r2SCAN+D3(BJ) gives a nanosheet of BiSbTe<sub>3</sub> (remark: doubtful) an E<sub>vac</sub> − E<sub>VBM</sub> of 5.31 eV.

GGA-PBEsol predicts that NaLiBeGeSe<sub>4</sub> (space group I-4, #82) has a calculated band-gap energy of 1.98 eV.